Crystal & System & Theory & Smallest-magnitude principal value of the ¹³C hyperfine tensor [MHz] & A(¹³C) principal value (second largest in magnitude) [MHz] & Principal ¹³C hyperfine coupling constant of largest magnitude [MHz] & Core contribution to A$_{iso}$(¹³C) [MHz] \\
\hline
zinc-blende silicon carbide & gold incorporated on the silicon sublattice (Au$_\text{Si}$), 3C polytype, charge 0, spin 3/2, about Td symmetry, nucleus: C with 4 Si at 1.88 to 1.89 Å, 4.78 Å from the atom with the most spin, mean of 12 alike & HSE06 & 3.99 & 4.00 & 7.92 & -1.27 \\